Calculated properties

The etch step (*O)2SiF2 + ClF3(g) → (*O)SiF3 + *OClF2 (ClF3 breaking the Si-O back bond) on a-SiO2 (4.1 F/nm²) (reacting Si: initial d(Si-F) = 1.56, 1.58 Å, d(Si-O) = 1.60, 1.61 Å, 1.61 Å bond broken, 1.45 nm² supercell) was studied in r2SCAN+rVV10 (remark: this method missed its lab check on barriers; a lower path may exist; one patch of a glass that a learned potential made; one site of one small amorphous model; the surface is metastable, as it has a lower form), where its ΔE‡ relative to the adsorbed reactants equals 0.92 eV, its ETS (relative to separated reactants) equals 0.37 eV, its activation energy of the reverse reaction equals 0.61 eV and its effective activation energy Ea,eff (greatest rise from any state to any later state) equals 0.92 eV. The etch step (*Ge)2(*GeF)GeF + Br2(g) → (*Ge)2GeBrF + *GeBrF (Br2 breaking the Ge-Ge dimer bond) on dimerized Ge(100)-(2×1) with one terminal Ge-F bond per dimer atom (simulation box with 1.28 nm² in-plane area) was studied in r2SCAN+rVV10 (remark: this method missed its lab check on barriers; a lower path may exist; a state is metallic, and so sensitive to the k-mesh; its electronic state is in doubt), where its ΔE‡ relative to the adsorbed reactants equals 0.63 eV, its ETS (relative to separated reactants) equals 0.32 eV, its activation energy of the reverse reaction equals 3.25 eV and its effective activation energy Ea,eff (greatest rise from any state to any later state) equals 0.63 eV. The etch step (*Si)(*SiH)2Si• + SF6(g) → (*Si)(*SiH)2SiF + SF5(g) (the dangling bond taking F from SF6) on Si(110) surface with each topmost Si atom bonded to one H atom (simulation box with 1.25 nm² in-plane area) was studied in RPBE//r2SCAN+rVV10 (remark: r2SCAN+rVV10 missed its lab check on barriers; semilocal DFT tends to lower or remove radicals' barriers), where its ΔE‡ relative to the adsorbed reactants equals 0.22 eV, its ETS (relative to separated reactants) equals 0.23 eV, its E(TS) − E(adsorbed products) equals 1.93 eV and its effective activation energy Ea,eff (largest rise from any state to any subsequent state, desorption included) equals 0.23 eV.